Calculated properties

crystal	space group	system	method	remark	result
lead(II) oxide (PbO)	P213	-	r²SCAN	-	G 18 GPa; elastic modulus (E) 46 GPa
B11C12N9	Fmm2	-	HSE	-	calculated E_g 1.36 eV
Sr3Ir5Te13	C2/m	-	r²SCAN	-	cell volume per atom 29.2 A^3/atom
CdSc4HfAs6O24	C2	neutral V_O center	r²SCAN	-	change in total supercell magnetisation on introducing a vacancy 0.00 μB
Ti2Pb2K2O7	P-3	-	DD-r²SCANH with spin-orbit coupling	-	energy by which the lowest direct gap exceeds the band gap with the DD-r2SCANH functional 0.16 eV
V2SnBr6	C2/m	-	r²SCAN+rVV10	-	net spin moment 0.00 μB per atom
Al2Hf12Ge26O74(AsO6)(AsO4)	P1	-	r²SCAN	-	enthalpy of formation -2.34 eV/atom
Ag2Pt3P	P4332	-	RPBE	+0.19 eV on another face	OH adsorption energy using the revised PBE functional of Hammer, Hansen and Nørskov -0.17 eV